Simulation summary

S adatom on Cu(110) | r2SCAN+rVV10 | nearest Cu neighbor distance in the transition-state geometry of the most favorable hop: 2.18 Å | adatom z coordinate at the saddle point of the easiest hop, with the clean surface's topmost atom at z = 0: 1.02 Å | QTAIM (Bader) charge at the saddle point of the lowest-barrier hop: -0.72 e | adatom spin moment magnitude (Hirshfeld) at the lowest-barrier hopping saddle point: 0.00 μB